DFT results

In-Ga-O in the amorphous phase (In:Ga at. ratio 1:1), Ga atom (bonded to 4 O; 3.17 Å from the defect) at interstitial H (charge -1; as H on metal; nearest metals In at 1.8 Å, Ga at 2.3 Å, Ga at 2.9 Å, In at 3.0 Å and Ga at 3.2 Å) | LAK on r2SCAN geometries (remark: such values missed their lab check; a learned potential made the glass; usually not the lowest form at this charge) | C_Q(⁷¹Ga): -8.6 MHz
Cd$_3$Sc in P6$_3$/mmc, no. 194, r²SCAN geometry | r2SCAN with spin–orbit coupling + Boltzmann transport with a constant relaxation time (remark: the same calculation in r2SCAN missed its lab check on Hall coefficients for a constant mean free path; the mean Hall coefficient's sign depends on the scattering that is assumed) | weak-field ordinary Hall coefficient at 295 K with the magnetic field along the a axis: -0.833 ×10⁻¹⁰ m³/C | ordinary part of the weak-field Hall coefficient at 295 K for H//c (R$_H$ < 0 if electron-like): 0.423 ×10⁻¹⁰ m³/C | orientationally averaged weak-field ordinary Hall coefficient at 295 K: -0.414 ×10⁻¹⁰ m³/C